Calculated properties

* Sb3GaSe4Te2 (Cm), sheet, 1 layer: r2SCAN+D3(BJ) (remark: doubtful) CBM depth below vacuum 4.54 eV
* trigonal rubidium hexafluorostannate(IV) (P3̄m1, #164), (112̄0) slab, 9.3-Å-thick slab: RPBE CBM depth below vacuum 3.02 eV